First-principles data

formula; symmetry; case; functional; result
HZO (HfZrO4); Pc, #7; Al-for-Zr substitution, polar orthorhombic phase, Hf and Zr in alternate (001) planes, charge -1, C1 symmetry; PBEsol at r2SCAN's lattice; ⟨d(Al–O)⟩ (defect Al, 3 neighbors, 96-site cell, 1 k-point) 1.943 Å
α-quartz SiO2; P3221; Al on Si's site next to interstitial K, charge 0, C1 symmetry; r2SCAN; "mean separation of the defect's aluminum atom from 3 neighbouring oxygen atoms 1.726 Å; net integrated spin magnetization 0 Bohr magnetons"